Computed values

ωB97X-D3(BJ) predicts that the reactant complex of the gas-phase reaction HfCpCl3 + Si(OH)(OSiH3)3 → HfCp(OH)Cl2 + SiCl(OSiH3)3 (singlet; second reactant: a molecular model of a lone silanol; surface modeled: silica) has a r(Hf–Cl) of the scissile bond of 2.43 Å, a Mayer bond order (MBO) of the Hf–Cl bond cleaved during the reaction of 0.87, a r(Si–O) of the scissile bond of 1.68 Å, a Mayer bond order (MBO) of the Si–O bond cleaved during the reaction of 1.00, a hafnium–oxygen distance for the bond that the reaction forms of 2.30 Å and a MBO of the Hf–O bond that forms in the reaction of 0.37.

ωB97X-D3(BJ) gives gaseous HfCl⁺ (singlet, cation of: hafnium monochloride) a r(Hf-Cl) of 2.205 Å.